DFT results

crystal  symmetry  system  method  remark  result
HfSn3O8  Cmmm  at 4.5 GPa  r2SCAN  -  directionally averaged hole effective mass (harmonic mean) 0.975 m₀
chalcopyrite CdSiAs2  I-42d  -  PBE  -  directionally averaged hole effective mass (harmonic mean) 0.077 m₀
monoclinic HfTi3O8  C2/m  -  r2SCAN  -  directionally averaged hole effective mass (harmonic mean) 2.327 m₀
monoclinic LuScSi2O7  C2  biaxial ε∥ = -0.8%, (010) plane  PBE  -  directionally averaged hole effective mass (harmonic mean) 2.897 m₀; ΔE vs. the undeformed cell 1.293 meV atom⁻¹; half-trace of the in-plane stress tensor (compression negative) -2.107 GPa
PbSnO2  -  2D sheet, in-plane uniaxial ε = +2%, ⊥ shortest lattice translation  PBE  doubtful  directionally averaged hole effective mass (harmonic mean) 4.222 m₀
HfSnGe2O8  Cmm2  -  PBEsol  -  directionally averaged hole effective mass (harmonic mean) 1.641 m₀
alpha-arsenic(II) sulfide  -  -  rev-vdW-DF2  -  directionally averaged hole effective mass (harmonic mean) 1.182 m₀
tetragonal perovskite lead(II) titanate  -  -0.8% uniaxial deformation along [110]  r2SCAN  -  directionally averaged hole effective mass (harmonic mean) 0.525 m₀; ΔE vs. the undeformed cell 0.247 meV atom⁻¹; uniaxial tensile stress (negative in compression) -1.068 GPa
Sr2HfSnO6  P4/m  -  PBEsol  -  directionally averaged hole effective mass (harmonic mean) 1.135 m₀
K3TaO8  I-42m  +1.5% biaxial strain in the (001) plane, other dimensions held  r2SCAN  doubtful: two programs disagree under PBEsol  directionally averaged hole effective mass (harmonic mean) 4.151 m₀
InGa2Al3N6  Cm  at 4 GPa  r2SCAN  doubtful  directionally averaged hole effective mass (harmonic mean) 0.784 m₀
monoclinic Si3GeO8  C2  +3.38% shear, axes [010] and [001]  SCAN  -  directionally averaged hole effective mass (harmonic mean) 2.530 m₀
monoclinic Sn3GeO8  C2/m  biaxial ε∥ = +3%, (010) plane  LDA  -  directionally averaged hole effective mass (harmonic mean) 1.624 m₀
rhombohedral HfZr4O10  R-3m  P = 10 GPa  r2SCAN  -  directionally averaged hole effective mass (harmonic mean) 0.713 m₀
Ga2AlInO6  R3  at 6 GPa  PBEsol  -  directionally averaged hole effective mass (harmonic mean) 1.633 m₀
trigonal MgAl2SiO6  P-3m1  under biaxial strain of +3% in the (0001) plane, other dimensions fixed  LDA (VWN)  -  directionally averaged hole effective mass (harmonic mean) 1.333 m₀